First-principles data

compound & symmetry & functional & Drude plasma energy ħΩ_p [eV] & Fermi-surface rms average of v$_{F}$ [×10⁵ m/s] & figure of merit ρ$_{0λ}$ [×10⁻¹⁶ Ω m²] & minimum plasma frequency [eV] & largest principal plasma frequency [eV] & figure of merit ρλ along the optimal transport axis [×10⁻¹⁶ Ω m²] \\
\hline
Sr$_{2}$IrPtIn$_{4}$ & Amm2, no. 38 & r2SCAN meta-GGA & 3.90 & 5.85 & 19.6 & 3.01 & 4.30 & 16.6 \\
Pd$_{6}$GaSn$_{2}$ & P$\bar{6}$2m, no. 189 & r2SCAN meta-GGA & 5.63 & 7.89 & 12.6 & 5.57 & 5.76 & 11.3 \\
BaCuIn$_{4}$ & Cmcm, no. 63 & r2SCAN meta-GGA & 4.64 & 7.99 & 19.6 & 4.20 & 5.08 & 17.2 \\
Hf2CoRh & P4/mmm & r2SCAN meta-GGA & 5.12 & 5.54 & 10.8 & 4.65 & 5.94 & 8.19 \\